Calculated properties

Task: estimate the PBEsol ΔSCF on HSE06 geometries result for an O atom (bonded to 1 H at 0.96 Å and 2 Hf at 2.15 to 2.25 Å; bonded to the added H; 1.0 Å into the amorphous HfO2 from the interface) at an O vacancy with added NH (charge +6; 0.7 Å into the amorphous In3GaZn2O8 from the interface) in a stack of amorphous HfO2 on amorphous In3GaZn2O8 (remark: atoms' shifts narrowly missed their lab check; one small model of the interface; includes a wider rearrangement of the stack; atoms move off their sites; the passivant doesn't stay bonded at the defect; a lower structure may be missing).
Answer: XPS binding-energy shift of O 1s from the same atom's defect-free value 2.69 eV, initial-state part of the defect-induced O 1s BE shift (same atom, with vs. without the defect) 1.97 eV and O 1s ΔBE, final-state part (with defect minus without, same atom) 0.72 eV

Task: estimate the HSE06 on r2SCAN geometries result for a Zn atom (bonded to 4 O; 3.16 Å from the defect) at an O vacancy with one H 2.3 Å away (charge -1; as H on metal; the missing O was bonded to 2 Ga and 1 Zn; the metals nearest to the vacant site are Ga at 1.6 Å, Ga at 1.8 Å, Zn at 2.5 Å, Zn at 2.9 Å and Zn at 3.3 Å) in a-Ga-Zn-O (cation ratio Ga:Zn = 1:5) (remark: such values missed their lab check; a learned potential made the glass; metals trap two of the electrons, and in HSE06 such forms are almost never as stable as charge +1).
Answer: ⁶⁷Zn NMR quadrupolar coupling parameter C_Q 15.1 MHz

Q: What does DFT-r2SCAN give for an interstitial phosphorus atom (P_i) in vanadium disilicide in P6222, No. 180 (most favorable position, P surrounded by 4 Si and 4 V atoms, with respect to P in gaseous P2) (remark: not checked against measurements)?
A: The energy of solution ΔE_sol (ZPE not included) is 3.07 eV and the solution energy E_sol including zero-point energy is 3.13 eV.

Task: estimate the HSE06-D3(BJ) on r2SCAN+rVV10 geometries result for one B atom on free-standing monolayer h-BN with a 21.8° tilt boundary of pentagons and heptagons, with B-B bonds (the relaxed defect's two sides differ, and one is called the upper, where it lands from above) (remark: bonds of the sheet break open; the gap may be that of the cell's other boundary).
Answer: calculated HOMO–LUMO gap at the Γ point in a periodic sheet of 96 atoms 2.37 eV

Task: estimate the r2SCAN+rVV10//rev-vdW-DF2 result for the reaction Co(CO)3(NO)* → Co(CO)3* + NO* on the Co/Si termination of CoSi(100) precovered by N(CH3)2 at 2.6 per nm² (surface cell area 1.17 nm²) (remark: the same calculation in rev-vdW-DF2 missed its lab check on clean surfaces' barriers; a pose with a barely broken bond is lower; an adsorbed state may be short-lived; it may split as it lands; the layer rearranges into a higher form than its reference, and a lower one may exist; no saddle, as the path falls straight to the products; the slab's lower magnetic state isn't used).
Answer: E_a along the proposed path (from the adsorbed reactant) 0.02 eV

Task: estimate the r2SCAN+rVV10 on rev-vdW-DF2 geometries result for an ordered monolayer of the amine C10H6F17N (R-NH2 → RNH2*, R = 1H,1H,2H,2H-perfluorodecyl) on bare Au(111) (3.43 molecules per nm², 1 per cell) (remark: not checked against measurements; without the herringbone reconstruction).
Answer: monolayer formation energy per molecule from the uncoated substrate and the vapor (negative values favorable) -1.61 eV and bare-surface work function Φ_0 5.28 eV

Q: What does PBEsol on HSE06 geometries give for a complex of zinc at the gallium position and nitrogen at the oxygen position (Zn_Ga–N_O) in β-gallia in C2/m, No. 12 (charge +3, spin 1/2, on the Ga site with 4 O at a mean 1.84 Å and the O site with 3 Ga at a mean 1.91 Å, about Cs symmetry, nucleus: O with 1 Zn at 1.92 Å and 3 Ga at 1.94 to 2.00 Å, 2.6 Å from the atom with the most spin)?
A: The ¹⁷O isotropic hyperfine coupling constant is -1.39 MHz, the axial component of the ¹⁷O hyperfine tensor, (A∥ − A_iso)/2 is -5.12 MHz, the C_Q(¹⁷O) is -1.61 MHz and the spin-up minus spin-down electron count in the atom's Voronoi cell is 0.030 electrons.

Q: What does DFT-r2SCAN give for an interface-adjacent H interstitial in the Si3N4/GaN(1-100) heterostructure (z = 3.4 Å into a-Si3N4 (z = 0 at interface 2), nearest bonded atoms 1 N at q = +1 and 1 Si at q = -1) (remark: one site in one model; the H stays a proton, with its electrons on the stack's own atoms; not converged with the cell's size; the same calculation in HSE06 missed its lab check)?
A: The effective U for charge state 0 is -3.77 eV.

Task: estimate the DFT-PBEsol result for adsorbed Si* on the (0001) facet of ruthenium metal in P63/mmc, No. 194 (unreconstructed stepped (01-19), A/B alternating step sequence, 10.5 Å mean terrace width, Si at the A step (close-packed, square microfacet) every 8.1 Å along the step, bonded to 2 foot, 2 edge and 1 terrace Ru).
Answer: height relative to the unrelaxed step edge -0.30 Å, signed horizontal distance from the ideal, unrelaxed step edge (downhill positive) 2.07 Å and shortest Si-Ru interatomic distance 2.40 Å

Q: What does rev-vdW-DF2 give for CO adsorbed on Al-terminated γ-TiAl(110) precovered with 17.5 Al per nm² (surface cell area 1.37 nm²) (remark: this method missed its lab check on clean surfaces)?
A: The E_ads (negative if bound) is -0.73 eV and the adsorption energy difference from the bare surface (positive if weaker) is 0.87 eV.

Task: estimate the RPBE//r2SCAN+rVV10 result for the reaction HCl(g) → Cl(surface) + 1/2 H2(g) on bare InP(110) following chlorine adsorption, 2.7 × 10¹⁴ cm⁻² Cl added (1.47 nm² surface cell) (remark: r2SCAN+rVV10 missed its lab check on metals; a rebuilt layer, which a real surface needn't reach).
Answer: avg. reaction energy, zero to current coverage -0.71 eV

Task: estimate the DFT-r2SCAN result for an O atom (bonded to 2 Ga and 2 Zn; to 3 Ga without the defect; 1.74 Å from the defect) at an O vacancy (charge +2; the missing O was bonded to 1 In, 1 Ga and 1 Zn; nearest metals Ga at 2.0 Å, Zn at 2.3 Å, In at 2.8 Å, Ga at 3.1 Å and Zn at 3.1 Å) in amorphous In-Ga-Zn oxide (In:Ga:Zn = 1:4:1) (remark: such values missed their lab check; a learned potential made the glass; includes a lasting rearrangement of the glass; the sign means little, as η is near 1).
Answer: ¹⁷O quadrupolar coupling constant C_Q 2.91 MHz and asymmetry parameter of the nuclear quadrupole interaction 0.90

Task: estimate the r2SCAN on r2SCAN+rVV10 geometries result for a C atom (in C12H29N3Ta; bonded to 2 H, N and C; 2.4 Å above the adsorbate-free surface's top heavy atom; one of 3 alike) of the adsorbed product of the step O-H* + Ta(NtBu)(NEt2)3 → O-Ta(NtBu)(NEt2)2* + HNEt2 on hydroxylated (0001) slab of hexagonal La2O3 (OH coverage: 10.0 nm⁻²) (surface coverage 0.83 nm⁻²) (remark: one of several forms of this termination; the surface is metastable, as it has a lower form; the product may have lower forms).
Answer: Bader atomic charge q(C) in the electronic ground state 0.40 e and range of initial-state C 1s core-level shifts among like atoms (max − min) 0.09 eV

Task: estimate the HSE06 ΔSCF on r2SCAN geometries result for an O atom (of a hydroxyl; neighbours Ga at 1.92 Å (which has 4 O), Ga at 1.95 Å (5 O); H at 0.993 Å; 0.99 Å from the defect) at interstitial H (charge +1; as a hydroxyl; nearest metals Ga at 2.3 Å, Ga at 2.4 Å, Ga at 2.7 Å, Ga at 2.9 Å and Ga at 3.0 Å) in a-Ga-Zn-O (cation ratio Ga:Zn = 5:1) (remark: a learned potential made the glass; without the cell's charged background, about 0.2 eV higher per unit of positive charge).
Answer: O 1s binding energy relative to the average for oxygen in the defect-free film 1.31 eV

Q: What does RPBE//r2SCAN+rVV10 give for the removal of one surface atom as CCl(g) on initially clean diamond(100)-(2×1) with symmetric dimers after adsorption of 7.9 Cl atoms per nm² (1.01 nm² surface cell) (remark: not checked against measurements; an upper bound; its electronic state is in doubt; r2SCAN+rVV10's magnetism here may be an artefact)?
A: The removal energy of the most easily removed site found, with surface species providing any ligands is 6.88 eV.

Task: estimate the TASK result for an O vacancy with added S near the interface of amorphous HfO2 on amorphous In2O3 (5.4 Å into the amorphous HfO2 from interface 1) (remark: one site in one model; a metastable level in HSE06; the same calculation in HSE06 missed its lab check).
Answer: ε(+2/+1) − E_VBM, a-In2O3 1.49 eV and ε(+1/0) − E_VBM, a-In2O3 0.36 eV